formula	space group	system	functional	remark	¹³C Fermi contact term a [MHz]	¹³C anisotropic hyperfine parameter b (A∥ = a + 2b) [MHz]	Voronoi spin population of the atom [electrons]
C	Fd-3m	Al on C's site, charge +1, spin 1, about C3v symmetry, nucleus: C with 4 C at 1.54 to 1.56 Å, 2.53 Å from the atom with the most spin, mean of 3 alike	DD-PBE0 on HSE06 geometries	probably depends on the cell's size	0.79	0.65	0.009
4H-SiC	P63mc	vacancy of Si next to interstitial H, 4H polytype, charge -2, spin 1/2, on the quasi-cubic site of Si, about C1 symmetry, nucleus: C with 3 Si at 1.83 to 1.84 Å, with the most spin	DD-PBE0 on HSE06 geometries	-	99.3	57.2	0.640
monoclinic HfO2	P2_1/c, No. 14	C_i, charge +3, spin 1/2, about C1 symmetry, nucleus: C with 3 O at 1.35 to 1.39 Å and 3 Hf at 2.62 to 2.74 Å, part of the defect and with the most spin	DD-PBE0 on HSE06 geometries	this charge is never the stable one	459	62.8	0.596
diamond cubic Si	Fd-3m, No. 227	Au_Si-C_i pair, charge -2, spin 1/2, about Cs symmetry, nucleus: C with 3 Si at 1.81 to 1.86 Å, part of the defect and with the most spin	PBEsol on HSE06 geometries	another electronic state than HSE06's	2.27	3.08	0.036